Calculations on substitutional sulfur on the oxygen site in MgO (magnesium oxide) (Fm-3m) (charge +1, spin 1/2, about D2h symmetry) with r2SCAN on HSE06 geometries yield a spin population summed over all Mg atoms of 0.02 electrons, a spin population summed over all O atoms of 0.59 electrons and a spin population summed over all S atoms of 0.39 electrons.
Calculations on a complex of an oxygen vacancy defect and substitutional magnesium on the titanium site in rutile titanium dioxide (P42/mnm) (charge +1, spin 1/2, about C1 symmetry) with hybrid DFT (HSE06) (remark: this charge is never the stable one) yield a spin population summed over all Mg atoms of -0.01 electrons, a spin population summed over all O atoms of 1.06 electrons and a spin population summed over all Ti atoms of -0.05 electrons.